crystal; case; functional; remark; result
dissociative ionization of gas-phase TiClBr by electron impact to give TiBr⁺ + Cl + 2e⁻; -; CCSD(T)//ωB97X-D3(BJ); not checked against measurements; reaction threshold energy from thermochemistry at 0 K 12.13 eV
non-crystalline Ga2O3; Ga atom (bonded to 5 O at 1.88 to 2.05 Å) (the higher in coupling of 2 such), defect-free, quenched sample 3; LAK on r2SCAN geometries; "such values missed their lab check; a learned potential made the glass"; C_Q(⁷¹Ga) 8.6 MHz
CH3C(CH2)CH3 on Mo(321); -; rev-vdW-DF2; this method missed its lab check; "adsorbate binding energy (negative = attractive) -1.68 eV; E_f (vs. CH4(g), H2(g)) 1.61 eV"
slab model of the orthorhombic Pca21 Hf0.5Zr0.5O2 (001) surface (free-standing, 6 cation layers); polar axis c, Hf and Zr in alternate planes, 1×2 cell, with 2 × (OH⁻ added on the positive face and H⁺ added on the negative face), doped with 1 Si for Hf per 53 Å² cell, dopants in the middle layers; r2SCAN on r2SCAN+rVV10 geometries; "not checked against measurements; the doped film is only metastable; sensitive to the arrangement of H; its sign can depend on which middle layer the dopants took"; change in vacuum-level offset upon doping (positive-polarization face minus negative-polarization face) 1.11 eV